DFT results

Calculations on the reaction SbH3(g) → SbH2* + H* (dissociative adsorption; SbH2 goes to the Ga atom and H to the P atom) at two bonded surface atoms (bare Ga and bare P) on bare (110) face of GaP (1.25 nm² cell) with r2SCAN+rVV10 (remark: charges from the smooth valence density) yield a Bader charge of the reacting P atom at the transition state of -0.73 e, a Bader charge of the reacting Ga atom at the transition state of 0.75 e, a Bader charge of the reacting Sb atom at the transition state of 0.57 e and a Bader charge of the reacting H atom at the transition state of -0.05 e.
With PBEsol ΔSCF on r2SCAN+rVV10 geometries, we obtain for an F atom (bonded to Hf of the surface) of reacted SF4 (split into F3S (on O) and F (on Hf)) on hydroxylated (-111) surface of monoclinic HfO2 with 2.3 terminal and 2.3 bridging OH groups per nm² (coverage 0.76 per nm²) (remark: not checked against measurements; other products may be lower) a core-level F 1s binding-energy shift (relative to F bonded to S in gaseous SF4, a mean over 4 such atoms) of -5.02 eV.
With ωB97M-V/C-PCM//B3LYP-D4, we obtain for the aqueous Si(SiH3)3–Cl + H3O⁺ acid hydrolysis reaction (Si–Cl cleavage, cluster model of Si following a halogen etch) (1 further explicit water, etchant at 1 mol/L, direct path with no adduct) (remark: this method missed its lab check; rough, as its top isn't a saddle; with so few waters the barrier may be far off) a Gibbs energy barrier at 25 °C (largest rise from the reactants or any minimum reached first) of 120.3 kJ/mol and a log10 of the Eyring rate per bond in s⁻¹ (25 °C, 1 mol/L of etchant) of -8.3.
With r2SCAN+rVV10, we obtain for the surface obtained from bare amorphous Al2O3 by removing 7.2 O per nm² and filling the vacated sites with S (1.11 nm² cell) (remark: a rebuilt layer, which a real surface needn't reach; from a provisional projection; one patch of a glass that a learned potential made) a mean ICOHP of the intact back bonds to O before the modification (surface Al bonded to 1 S of the added atoms) of -5.88 eV and a mean ICOHP of the intact back bonds to O after the modification (surface Al bonded to 1 S of the added atoms) of -5.81 eV.
Calculations on F⁻-induced Si–Si bond scission in the silicon model cluster Si(SiH3)F2–SiH3 in water (no further explicit waters, etchant at 1 mol/L, associative path) with r2SCAN-D4/SMD//B3LYP-D4 (remark: this method missed its lab check; rough, as its top isn't a saddle; with so few waters the barrier may be far off) yield a Gibbs energy barrier at 25 °C (largest rise from the reactants or any minimum reached first) of 71.3 kJ/mol and a log10 of the Eyring rate per bond in s⁻¹ (25 °C, 1 mol/L of etchant) of 0.3.
Calculations on a C atom (bonded to 2 H, N and C; one of 2 alike) of intact adsorbed HNEt2 on Ir(111)-(2×2) with 0.25 ML of O in fcc sites (coverage 0.98 per nm²) with PBEsol ΔSCF on r2SCAN+rVV10 geometries (remark: its lab check passed, but had no case like this) yield a core-level C 1s binding energy (from the Fermi level, calibrated to one measured line) of 285.05 eV.
With HSE06, we obtain for the Mg_{Zn}–Ag_{Zn} complex in wurtzite zinc oxide (P6_3mc) (charge 0, spin 1/2, about C1 symmetry, nucleus: O with 3 Zn at 1.95 to 1.96 Å and 1 Ag at 2.23 Å, 2.23 Å from the atom with the most spin) a net p spin on the atom (in its PAW sphere) of 0.115 electrons.
With rev-vdW-DF2, we obtain for the reaction H2* → 2 H* on Al-terminated D023-ZrAl3(110) (remark: DFT didn't follow the whole path) a H-H distance in the transition state (breaking bond) of 1.08 Å, a magnitude of the transition state's imaginary frequency (rigid slab) of 930 cm-1, a net Bader charge on the adsorbate in the transition state of -0.70 e and a zero-point correction to the forward barrier of -0.03 eV.
With spin-polarized r2SCAN+rVV10 on geometries relaxed without spin, we obtain for a shorted capacitor of polar (Pca21) Hf0.5Zr0.5O2 (001) between SrO-ended SrVO3(001) electrodes (8 cation planes thick, ordered alloy, cubic perovskite SrVO3 strained to fit the film, abrupt single-domain model, polarization counted from cubic fluorite) (remark: the same calculation in r2SCAN+rVV10 missed its lab check; the electrode is strained by up to 6.8%; sensitive to spin; includes any change in the interface's bonding) a change in the electron barrier on polarization switching (pointing away from the electrode minus toward it) of -0.76 eV.
With ωB97M-V/SMD//B3LYP-D4, we obtain for W-N cleavage by F⁻(aq) in WO2(OH)-NHWO2OH (oxidized W nitride surface, cluster model) (3 further explicit waters, etchant at 1 mol/L, a path on which the metal first binds the new group) (remark: this method missed its lab check; the metal has fewer neighbors than in many solids, so may react far more easily than its film; the metal may hold too few waters; ωB97M-V's barriers on metals are below measured ones; forms with a further bridge, which can be much lower, were left out) a gas-phase electronic part of the Gibbs energy barrier at 25 °C of 14.8 kJ/mol, a continuum solvation part of the Gibbs energy barrier at 25 °C of 22.1 kJ/mol, a zero-point part of the Gibbs energy barrier at 25 °C of -3.5 kJ/mol, a thermal enthalpy part of the Gibbs energy barrier at 25 °C of -1.8 kJ/mol and an entropic (-TΔS) part of the Gibbs energy barrier at 25 °C of 2.3 kJ/mol.
With HSE06, we obtain for the Sc_{Si}–P_{C} complex in 4H-silicon carbide (4H polytype, charge +1, spin 1/2, on the quasi-cubic site of C and the quasi-cubic site of Si, about Cs symmetry, nucleus: Si with 4 C at 1.86 to 1.88 Å, 1.86 Å from the atom with the most spin, mean of 2 alike) (remark: the isotropic part lacks core polarization) a principal ²⁹Si hyperfine value (smallest in size) of 28.9 MHz, a principal ²⁹Si hyperfine value (middle in size) of 29.2 MHz and a principal ²⁹Si hyperfine value (largest in size) of 30.5 MHz.
With HSE06 + one-dimensional multiphonon theory, we obtain for the Zn_{Ga}–N_{O} complex in IGZO (InGaZnO4) (P2/m) (with its cations ordered, on the O site with 2 Ga + 2 Zn neighbours at a mean 1.99 Å, net spin 2 μB at charge +2 and 1 μB at charge +1, in a metastable form at charge +1) (remark: one charge is never the lowest (negative U); other routes probably dominate; such values missed their lab check badly, and real capture can be far faster) a direct multiphonon capture cross-section at 300 K (electron capture at charge +2) of 9.4e-17 cm², a direct multiphonon capture cross-section at 150 K (electron capture at charge +2) of 1.8e-16 cm², a direct multiphonon capture cross-section at 450 K (electron capture at charge +2) of 6.1e-17 cm², a direct multiphonon capture coefficient at 300 K (electron capture at charge +2) of 2.2e-09 cm³/s and an activation energy of the capture cross-section near 300 K (electron capture at charge +2) of -0.03 eV.
Calculations on an O atom (of a hydroxyl; neighbours In at 2.15 Å (which has 6 O), In at 2.36 Å (6 O), In at 2.47 Å (6 O); H at 0.972 Å; 0.97 Å from the defect) at interstitial H (charge -1; as a hydroxyl; nearest metals In at 2.7 Å, In at 2.9 Å, Ga at 3.1 Å, Ga at 3.2 Å and In at 3.2 Å) in amorphous indium gallium zinc oxide with an atomic ratio of In:Ga:Zn = 1:2:1 with HSE06 on r2SCAN geometries (remark: such values missed their lab check; a learned potential made the glass; metals trap two of the electrons, and in HSE06 such forms are almost never as stable as charge +1; includes a lasting rearrangement of the glass) yield a quadrupole coupling C_Q of ¹⁷O of -6.15 MHz and a field-gradient asymmetry η of 0.29.
With PBEsol on HSE06 geometries, we obtain for Au_{Ti} in tetragonal strontium titanate (I4/mcm) (charge -2, spin 1/2, about C1 symmetry) (remark: this charge is never the stable one; some of the distortion may be the host's own) a net spin on all the Au atoms of 0.47 electrons, a net spin on all the O atoms of 0.41 electrons, a net spin on all the Sr atoms of -0.01 electrons and a net spin on all the Ti atoms of 0.13 electrons.
With GGA-PBEsol, we obtain for ZrO2 (Pca2₁) doped with Ce at 12.5% of the cation sublattice ((001) film at +2% biaxial strain, one quasi-random Zr28Ce4O64 cell, uniform polarization reversal with oxygen crossing the cation planes, through Pbcm) (remark: not checked against measurements) a switching barrier of 140.8 meV per formula unit, an energy of the reversed state relative to the start, with the dopants left in place of -0.3 meV per formula unit and a spontaneous polarization (half the charge switched along c) of 73.3 μC/cm².
Calculations on an In atom (bonded to 5 O; 3.70 Å from the defect) at interstitial H (charge -1; as H on metal; nearest metals Zn at 1.6 Å, In at 1.9 Å, In at 2.3 Å, Zn at 3.0 Å and Zn at 3.5 Å) in amorphous indium gallium zinc oxide with an atomic ratio of In:Ga:Zn = 3:1:1 with HSE06 on r2SCAN geometries (remark: such values missed their lab check, which had only other elements; a learned potential made the glass; usually not the lowest form at this charge) yield a quadrupole coupling C_Q of ¹¹⁵In of 307 MHz.
With ωB97M-V//ωB97X-D3(BJ), we obtain for the gas-phase dissociation ZrCl3(dmae)⁻ → ZrCl2(dmae) + Cl⁻ (dmae: 2-dimethylaminoethoxo) (remark: not checked against measurements) a dissociation energy at 0 K of 2.25 eV.
With HSE06, we obtain for Cr_{i} in zinc-blende gallium arsenide (charge +1, 5 unpaired electrons) an on-site force constant of Cr (in any direction) of 4.9 eV/Å².
With DD-RSH-CAM, we obtain for Pt_{Al} in luzonite Ga3AlAs4 (an ordered alloy) (remark: spin-orbit coupling matters here, and is left out; less sure for a partly filled d or f shell; a charge may not be stable) a transition level above valence band (+2/+1) of 0.00 eV and a transition level below conduction band (+2/+1) of 1.89 eV.
Calculations on wurtzite-structure AlN containing 12.5 at.% strontium and 12.5 at.% hafnium relative to total cations (stress-free, one quasi-random Al36Sr6Hf6N48 cell) with LDA (remark: not checked against measurements) yield a lattice constant a of 3.250 Å and a lattice constant c of 5.115 Å.
With B2GP-PLYP-D3(BJ)//ωB97X-D3(BJ), we obtain for the gas-phase dissociative ionization e⁻ + SiCl3(hfac) → SiCl2(hfac) + Cl⁺ + 2 e⁻ (hfac: hexafluoroacetylacetonato) (remark: not checked against measurements) a thermochemical threshold energy at 0 K of 15.36 eV.
Calculations on interstitial H in amorphous In-Ga-Sn oxide (In:Ga:Sn = 1:1:1) with HSE06 (remark: a learned potential made the glass; not checked against measurements; the RPA puts such levels lower in energy) yield a standard deviation over sites of the transition level (+1/-1, counting only the hydride at -1) of 0.18 eV.
With r2SCAN molecular dynamics, we obtain for the recoil ejection of SO2 from the surface of monolayer MoS2 with 5.7 O per nm² added (kick along the outward normal to the group SO2 as a whole, which has 2 S-O and 1 S-Mo bonds to the surface and whose S lies 1.18 Å below the highest atom, 1.40 nm² cell at 0 K, one trajectory after a recoil of 3.316 eV) (remark: may be off, as the trajectory didn't conserve energy well) an angle of its flight from the normal (as the SMoO6 comes clear) of 12 degrees, a kinetic energy of its lateral motion (as the SMoO6 comes clear) of 0.03 eV, a kinetic energy of its rotation and vibration (as the SMoO6 comes clear) of 0.72 eV, a kinetic energy of the slab (as the SMoO6 comes clear) of 0.33 eV and a largest displacement in the slab (as the SMoO6 comes clear) of 0.76 Å.
With harmonic transition-state theory on rev-vdW-DF2, we obtain for the reaction Rh(cod)(Cp)* → Rh(cod)* + (Cp)* on Rh(211) precovered with 1.1 (Cp) per nm² (1.78 nm² cell, cod: 1,5-cyclooctadiene) (remark: this method missed its lab check on clean surfaces' barriers; an adsorbate's ring lies on the surface, and has nearly left its metal; may be too fast, as any rise to the separated fragments isn't counted) a log10 of the forward rate constant in s⁻¹ (200 °C) of 10.5, a log10 of the forward rate constant in s⁻¹ (300 °C) of 11.0 and a log10 of the forward rate constant in s⁻¹ (400 °C) of 11.4.
With ωB97M-V/SMD//B3LYP-D4 with no outer waters, we obtain for aqueous [Sn(C2H3O2)2(OH)2(H2O)2] (octahedral, singlet, ligand bound by 2 carboxyl O; ligand, in any protonation state: acetate) a lowest Wiberg bond order from Sn to the ligand's carboxyl O of 0.42, a highest Wiberg bond order from Sn to the ligand's carboxyl O of 0.44, a lowest Wiberg bond order from Sn to hydroxide of 0.63, a highest Wiberg bond order from Sn to hydroxide of 0.64 and a Wiberg bond order from Sn to water of 0.35.
Calculations on HCOOH* + Br* -> HCOO* + HBr* on Mo (111) with r2SCAN+rVV10//rev-vdW-DF2 (remark: the same calculation in rev-vdW-DF2 missed its lab check; the path's real top is probably higher; only an estimate, as no saddle converged) yield an activation barrier from the separately adsorbed reactants of 1.66 eV.
Calculations on outward diffusion of N at the Ni/Si-terminated NiSi(010) surface (axes b < a < c, 1.7 N atoms/nm², from its most stable site 2.15 to 4.3 Å deep to that up to 2.15 Å deep) with BEEF-vdW on rescaled rev-vdW-DF2 geometries (remark: not checked against measurements; run without spin, though it may be magnetic; the saddle leads to a state with a displaced host atom; not the effective barrier, as the route passes a lower minimum that would trap the atom) yield an energy of the saddle point relative to the starting site (without zero-point energy) of 0.30 eV.
Calculations on an In atom (with a share of the trapped electrons; neighbours O at 2.24, 2.25, 2.30 and 2.33 Å; nearest metal In at 3.01 Å; 1.65 Å from the defect) at an O vacancy (charge 0; the missing O was bonded to 3 In and 1 Ga; nearest metals In at 1.7 Å, In at 2.0 Å, Ga at 2.4 Å, In at 2.7 Å and In at 3.6 Å) in amorphous In-Ga-O with In:Ga = 3:1 with r2SCAN ΔSCF (remark: not checked against measurements; a learned potential made the glass) yield a core-level In 3d binding-energy shift (relative to its element's mean in the defect-free film) of -0.08 eV.
Calculations on an O atom (bonded to 2 Ga and 1 Zn; 3.72 Å from the defect) at an O vacancy (charge 0; the missing O was bonded to 1 In, 1 Ga and 2 Zn; nearest metals Ga at 1.7 Å, Zn at 2.0 Å, In at 2.4 Å, Zn at 2.5 Å and Ga at 3.2 Å) in amorphous indium gallium zinc oxide with an atomic ratio of In:Ga:Zn = 3:2:1 with LAK on r2SCAN geometries (remark: such values missed their lab check; a learned potential made the glass) yield a quadrupole coupling C_Q of ¹⁷O of 5.07 MHz.
With LC-ωPBE-D3(BJ)/SMD//B3LYP-D4, we obtain for the aqueous cleavage of the Si-O bond of Si(CH3)2-O in the ring Si(CH3)2O(SiH2O) (a cluster model of a low-k organosilicate) by water (helped by H3PO4) (3 further explicit waters, etchant at 1 mol/L, associative path) (remark: this method missed its lab check; the change with temperature is unreliable) a log10 of the Eyring rate per bond in s⁻¹ (80 °C, 1 mol/L of etchant) of 4.8 and a log10 of the Eyring rate per bond in s⁻¹ (160 °C, 1 mol/L of etchant) of 4.4.
With PBEsol ΔSCF on r2SCAN+rVV10 geometries, we obtain for a Ge atom (in GeH; bonded to H, and to 4 Ta of the surface) of reacted GeH4 (split into GeH (on Ta) and 3 × H (on Ta)) on bare Ta(110) surface (coverage 0.81 per nm²) (remark: its lab check passed, but had no case like this; a 3p hole stands in for the 3d one; other products may be lower) a core-level Ge 3d5/2 binding energy (from the Fermi level, calibrated to one measured line) of 28.27 eV.
With rev-vdW-DF2, we obtain for a bilayer of HfSSe (S-Hf-Se from the bottom) on GaSe in AbbA AbC stacking (sites lettered from the bottom, anions in capitals, strained to a common lattice) (remark: not checked against measurements; sensitive to the choice of valence shells) an energy relative to AbbA BcA stacking of 67.26 meV per unit cell and an interlayer spacing between the facing atomic planes of 3.656 Å.